DFT results

Task: estimate the GFN1-xTB (tight binding) result for Al6 As4 P1 Sb1 [Pmm2, No. 25].
Answer: atomic volume 22.2 A^3/atom

Q: What does PET-OMat-S+D3(BJ) (machine-learned potential) give for F1 O1 P1 [Pna2₁, No. 33]?
A: The atomic volume is 17.3 A^3/atom.